Task: estimate the HSE06-D3//r2SCAN+rVV10 result for HBr on clean monoclinic WO₃(001) (molecular adsorption, coverage 0.92 nm⁻²) (remark: not checked against measurements; at best metastable, as a reacted form is lower in r2SCAN+rVV10).
Answer: electronic adsorption energy ΔE_ads, exothermic negative -0.58 eV

Task: estimate the HSE06-D3(BJ) result for the band of the Si-O stretch of OH bonded to Si (mixed with the bend of OH bonded to Si; motion of the slab's own bonds; the lower in wavenumber of 2 such; one mode per cell) at the reacting site after the step O-HfCl3* + H2O2 → O-HfCl2(OOH)* + HCl (earlier: HfCl4 binds at O-H and loses Cl as HCl) on (101)-oriented alpha-cristobalite SiO₂ with 4.9 Q3 Si-OH surface sites per nm² (cell area 1.6 nm²) (remark: such values missed their lab check in r2SCAN+rVV10; the product may have lower forms).
Answer: harm. freq. 908 1/cm

Q: What does HSE06 on r2SCAN geometries give for an O atom (of a hydroxyl; neighbours Ga at 1.91 Å (which has 4 O), In at 2.25 Å (5 O), Zn at 2.45 Å (5 O); H at 0.982 Å; 0.98 Å from the defect) at interstitial H (charge +1; as a hydroxyl; nearest metals Ga at 2.5 Å, In at 2.7 Å, In at 2.9 Å, Zn at 3.1 Å and Ga at 3.1 Å) in amorphous indium gallium zinc oxide with an atomic ratio of In:Ga:Zn = 2:3:1 (remark: such values missed their lab check; a learned potential made the glass)?
A: The oxygen-17 quadrupolar coupling C_Q is -5.40 MHz and the EFG tensor asymmetry is 0.79.

Q: What does r2SCAN ΔSCF on HSE06 geometries give for an O atom (bonded to 2 Al at 1.80 to 1.83 Å and 1 Zr at 2.17 Å; 4.7 Å from the defect's centre; 0.1 Å into the amorphous ZrO2 from the interface) at an O vacancy (charge +2; 0.9 Å into the amorphous Al2O3 from the interface) in a stack of ZrO₂ on Al₂O₃ (both amorphous) (remark: atoms' shifts narrowly missed their lab check; one small model of the interface; includes a wider rearrangement of the stack; atoms move off their sites)?
A: The E_B − ⟨E_B⟩ for O 1s (average taken inside the amorphous ZrO₂ without the defect) is 1.34 eV.

Q: What does HSE06 give for Rh on Mg's site in rutile MgF2 (P42/mnm) (remark: less sure for a partly filled d or f shell; the carriers may be the host's own; a charge may not be stable; the host's gap may be too narrow)?
A: The (2+/1+) CTL above the VBM is 0.80 eV and the (2+/1+) CTL below the CBM is 8.66 eV.

Task: estimate the detailed balance with unit sticking on rev-vdW-DF2 result for Ni(iPr-dad)2 adsorbed on Ni(111) (iPr-dad: 1,4-diisopropyl-1,4-diazabutadiene) (remark: this method missed its lab check on binding energies).
Answer: desorption rate constant at 200 °C, log10(k/s⁻¹) -9.9, desorption rate constant at 300 °C, log10(k/s⁻¹) -4.3 and desorption rate constant at 400 °C, log10(k/s⁻¹) -0.5

Q: What does HSE06+D3(BJ)//r2SCAN+rVV10 give for a 4-atom Bi cluster on bare Si(100), with buckled dimers (p(2×2)) (unreacted with the surface) (remark: the same calculation in r2SCAN+rVV10 missed its lab check)?
A: The heaped or upright form energy, taken relative to the flat-lying form is 0.64 eV.

Q: What does harmonic transition-state theory on optB88-vdW//rev-vdW-DF2 give for the reaction CoCp2* → Co(Cp)* + (Cp)* on Co/Si-terminated CoSi(100) precovered with 20.5 Co per nm² (surface cell area 1.56 nm²) (remark: the same calculation in rev-vdW-DF2 missed its lab check on clean surfaces' barriers; it may split as it lands; the path may rise further; only an estimate, as no saddle converged; may be too fast, as any rise to the separated fragments isn't counted)?
A: The lg(k_fwd/s⁻¹) at 200 °C is 2.9, the lg(k_fwd/s⁻¹) at 300 °C is 4.6 and the lg(k_fwd/s⁻¹) at 400 °C is 5.8.

Q: What does ωB97M-V/SMD//B3LYP-D4 give for the reaction in water in which H₂O₂, acting with HF, oxidizes the Ge–Si bond of GeH₂(OH)-SiH₃ (a molecular model of SiGe) (3 additional explicit water molecules, 1 M preassociated etchant, stepwise oxidation) (remark: this method missed its lab check; ωB97M-V's barriers for Ge and SiGe are far above those from measured etch rates)?
A: The ΔG‡ at 25 °C (maximum rise in G from the reactants or any prior minimum) is 78.7 kJ mol⁻¹ and the decadic logarithm of the Eyring–Polanyi rate per bond in s⁻¹ at 25 °C with the pre-formed etchant complex at 1 mol dm⁻³ is -1.0.

Task: estimate the PBEsol on HSE06 geometries result for the Ge(Al)-Sc(Al) complex in w-aluminum nitride (charge 0, spin 1/2, about C1 symmetry, nucleus: Ge with 4 N at 1.89 to 1.97 Å, part of the defect and with the most spin) (remark: this charge is never the stable one; the isotropic part lacks core polarization).
Answer: ⁷³Ge isotropic HF parameter a -181 MHz and anisotropic ⁷³Ge hyperfine coupling constant b (A∥ = a + 2b) -7.85 MHz

Task: estimate the HSE06 ΔSCF result for an N atom (bonded to 2 H at 1.03 to 1.04 Å, 1 Si at 1.79 Å and 1 Ga at 1.99 Å; bonded to the added H; 1.2 Å into the amorphous Si3N4 from the interface at the metal face (0001) of Al0.25Ga0.75N) at interstitial H (charge +1; 1.8 Å into the amorphous Si3N4 from the interface at the metal face (0001) of Al0.25Ga0.75N) in a stack of Al₀.₂₅Ga₀.₇₅N with Si₃N₄ films on its polar faces (remark: atoms' shifts narrowly missed their lab check; one small model of the interface; includes a wider rearrangement of the stack; a bond of the stack has broken; includes this model's interface dipole; not converged with the cell's size).
Answer: shift in the nitrogen 1s core-electron binding energy from its mean inside the pristine Al₀.₂₅Ga₀.₇₅N 1.72 eV

Task: estimate the dielectric-dependent r2SCAN hybrid on r2SCAN geometries result for interstitial He at the C core of the basal 90° Shockley partial in SiC (P63mc) (4H polytype, Burgers vector 1/3⟨1-100⟩, line along ⟨11-20⟩, glide plane (0001), core structure: glide set, with the double-period reconstruction, one defect per 12.3 Å of line) (remark: the same calculation in r2SCAN missed its lab check in Si).
Answer: defect–dislocation interaction energy at defect charge q = 0, with attraction counted as positive 0.63 eV

Q: What does r2SCAN on r2SCAN+rVV10 geometries give for a Cl atom (in AlCl2; bonded to Al, and to 3 Co of the surface) of the adsorbed product of the step AlCl3 → AlCl2* + Cl* on bare Co(0001) surface (at a coverage of 1.19/nm²) (remark: the product may have lower forms)?
A: The Bader effective charge of chlorine in the ground state is -0.70 e, the Bader atomic charge q(Cl) in the core-hole final state, hole charge counted is -0.12 e and the Bader electron gain ΔN of the adsorbate in response to core ionization (overestimates the transferred charge) is 0.63.

Task: estimate the r2SCAN on HSE06 geometries result for B on Mg's site next to F on O's site in MgO (Fm-3m) (charge +1, spin 1/2, about Cs symmetry, nucleus: O with 6 Mg at 2.04 to 2.13 Å, 4.19 Å from the atom with the most spin, mean of 2 alike).
Answer: ¹⁷O C_Q -0.22 MHz and N↑ − N↓ in the atom's Voronoi cell 0.003 electrons

Task: estimate the r2SCAN+rVV10 result for the band of the wag of CH2 bonded to C and three Mo (mixed with the wag of CH2 bonded to C and two Mo; one mode per cell) at the reacting site after the step Et* → CH2=CH2* + H* (earlier: Et is adsorbed alone) on pristine Mo(110) (cell area 1.1 nm²) (remark: not checked against measurements; the product may have lower forms).
Answer: per-cell infrared absorption intensity for light polarized normal to the surface 0.0 km/mol

Q: What does rev-vdW-DF2//r2SCAN+rVV10 give for the reaction Zn(CH3)2(g) + H* → ZnCH3* + CH4(g) (exchange with a surface group; the molecule's C atom bonds to the surface group's H atom, and the rest of the molecule stays on the surface) at a surface P atom on H-covered InP(001), 2×2 reconstructed (every dimer bearing a single H, lateral cell area of 1.39 nm²) (remark: not checked against measurements)?
A: The ΔE_TS with reactants at infinite separation as reference is 0.49 eV.

Q: What does harmonic transition-state theory on rev-vdW-DF2 give for the reaction Ir(C2H4)2(Cp)* → Ir(C2H4)2* + (Cp)* on Ir(111) precovered with 5.0 O per nm² (surface cell area 1.61 nm²) (remark: this method missed its lab check on clean surfaces' barriers; any barrier to entering the layer is left out; the saddle is mainly another motion than the bond's breaking; may be too fast, as any rise to the separated fragments isn't counted)?
A: The decadic logarithm of the reactive sticking coefficient at 300 °C in the absence of blocking by the layer is -5.5.

Task: estimate the r2SCAN result for an O atom (bonded to 1 In and 2 Ga at 1.78 to 2.05 Å) in amorphous indium gallium oxide with an atomic In:Ga ratio of 1:2 (defect-free, melt-quenched sample 7) (remark: such values missed their lab check; a learned potential made the glass).
Answer: oxygen-17 quadrupolar coupling C_Q 4.80 MHz and EFG tensor asymmetry 0.62

Task: estimate the r2SCAN+rVV10 result for a single Mn adatom on Al(111) under 1.5% of biaxial tension.
Answer: closest Al separation at the diffusion saddle point (lowest-barrier hop) 2.59 Å, adatom height at the transition state of the easiest hop, relative to the clean surface's outermost atom 2.01 Å, Bader charge at the saddle point for the most favorable hop -0.13 e and unsigned Hirshfeld spin moment of the adatom in the transition state for the easiest hop 4.73 Bohr magnetons

Q: What does rev-vdW-DF2 give for the band of the skeletal bend at C bonded to Mo and O (mixed with the skeletal bend at Mo bonded to five C and O; the 2nd highest in wavenumber of 4 such; one mode per cell) at the reacting site after the step Mo(CO)6 → Mo(CO)5* + CO on hydroxylated (1̄11) surface of monoclinic HfO₂ with 2.3 terminal OH/nm² and 2.3 bridging OH/nm² (cell area 1.3 nm²) (remark: not checked against measurements; the product may have lower forms)?
A: The per-cell infrared absorption intensity for light polarized normal to the surface is 6.6 km/mol.

Q: What does r2SCAN give for a Clᵢ center in trigonal Ta₂C (tantalum hemicarbide) (P3̄m1, #164) (Cl kicks out one C and occupies its site, Cl₂ partial pressure of 1 bar, neglecting compound formation) (remark: not checked against measurements; the lowest interstitial has a host atom off its site, which may take a high barrier to reach; in the undisturbed crystal it would dissolve less, bind to vacancies more strongly and perhaps move faster)?
A: The common logarithm of the equilibrium Cl-to-host atom ratio in solid solution at 100 °C is -68.1, the common logarithm of the equilibrium Cl-to-host atom ratio in solid solution at 400 °C is -39.6 and the common logarithm of the equilibrium Cl-to-host atom ratio in solid solution at 800 °C is -26.4.

Task: estimate the DD-RSH-CAM result for Zn on Ti's site in tetragonal BaTiO3 (P4mm) (remark: the perfect host is probably unstable at 0 K; this charge state isn't settled).
Answer: shortest Zn–O bond length, q = 0 2.04 Å and off-centre displacement of the Zn atom at charge 0 0.34 Å

Q: What does r2SCAN give for the Be(Ga)-Hᵢ complex in CuAu-I ordered In₀.₅Ga₀.₅As (In and Ga in alternate (001) planes (the real alloy is mostly random), charge 0, Cs symmetry, atom: the defect's H, with 1 As and 1 Be as neighbours) (remark: the cell may be too small)?
A: The As–H–Be bond angle is 169 deg.

Q: What does a mean-field microkinetic model on rev-vdW-DF2 (worse than guessing on published processes) give for thermal ALD of Cu on the (111) surface of Cu with an Cu(P(CH₃)₃)(acac) pulse then a Zn(C₂H₅)₂ pulse (doses: 10 Pa for 2 s then 100 Pa for 10 s, with 5 s purges, acac: acetylacetonate) (remark: this model missed its lab check; the model has no sink for the precursor's carbon, so any that stays limits growth; unlimited, CVD-like growth from an endless supply of gas)?
A: The net growth per cycle (GPC) of Cu at 300 °C is 1400 atoms/nm².